We ran r2SCAN meta-GGA on RuRhPt [I4mm, No. 107] and found that its Vzz at the Ru nucleus is -1.45 ×10²¹ V/m², its Ru-site field-gradient asymmetry parameter is 0.00, its absolute value of eQV_zz/h at the ruthenium nucleus is 16.2 MHz, its highest ν_NQR(Ru) is 4.85 MHz, its Vzz at the Rh nucleus is -1.33 ×10²¹ V/m² and its Rh-site field-gradient asymmetry parameter is 0.00.